Computed values

r²SCAN+rVV10 predicts that a P6_3/mmc MoSe2(0001)/P-4m2 Si3Ge(110) [diamond structure (100)] junction has a W_sep of 0.27 J m⁻², a minimum distance across the interface d_min of 2.54 angstrom and an interface dipole potential step ΔV of -0.09 eV.
r²SCAN+rVV10 predicts that an I4/mmm In(110)/C2/c BiO2(11-1) junction (remark: this method failed a lab check: work of separation) has a W_sep of 2.60 J m⁻².
r²SCAN+rVV10 predicts that a R-3m PtCoO2(11-20)/Pa-3 PdSb2(100) junction has a W_sep of 1.47 J m⁻², a minimum distance across the interface d_min of 2.27 angstrom and a work function difference (PtCoO2 minus PdSb2) of 0.16 eV.
r²SCAN+rVV10 gives Al(001) on Sc-ended ScB2(0001) (aluminium diboride structure) a W_sep of 3.05 J m⁻², a Wad (capped at 2γ_metal) of 2.39 J m⁻², a wetting angle of 0 ° and an interface distance d_int of 2.38 angstrom.
r²SCAN+rVV10 gives SnO(001) with a Mo(110) overlayer (remark: this method failed a lab check: a work of adhesion's change between two substrates) a W_sep of 1.71 J m⁻², a Wad (capped at 2γ_metal) of 1.71 J m⁻² and a wetting angle of 119 °.
r²SCAN+rVV10 predicts that I4/mmm ZrH2(101) on R-3m BaTiF6(11-20) (remark: this method failed a lab check: work of separation) has a W_sep of 0.82 J m⁻².
r²SCAN+rVV10 gives zinc blende-structured SiC(110) with a CuZn(110) overlayer (remark: this method failed its lab check) a W_sep of 2.41 J m⁻², a Wad (capped at 2γ_metal) of 2.41 J m⁻² and a wetting angle of 60 °.
r²SCAN+rVV10 predicts that a Pa-3 RuSe2(100)/P6_3/mmc YCuO2(11-22) junction has a W_sep of 1.03 J m⁻², a minimum distance across the interface d_min of 2.07 angstrom and an interface dipole potential step ΔV of 0.44 eV.
r²SCAN+rVV10 predicts that an I-43m Pd16S7(110)/R-3m RbTbSe2(10-14) junction (remark: this method failed a lab check: work of separation) has a W_sep of 1.16 J m⁻².
r²SCAN+rVV10 predicts that P6/mmm YB2(10-10) on P63/mmc InGaO3(0001) (remark: this method failed a lab check: work of separation) has a W_sep of 2.98 J m⁻².
r²SCAN+rVV10 predicts that Mo-terminated Mo3Si(001) with a Na(110) overlayer has a W_sep of 1.31 J m⁻², a Wad (capped at 2γ_metal) of 0.53 J m⁻², a wetting angle of 0 ° and an interface distance d_int of 2.07 angstrom.
r²SCAN+rVV10 gives P-3m1 PtSe2(0001) on P-62m Pd2Si(0001) a W_sep of 1.32 J m⁻², a minimum distance across the interface d_min of 2.50 angstrom and a work function difference (PtSe2 minus Pd2Si) of 0.40 eV.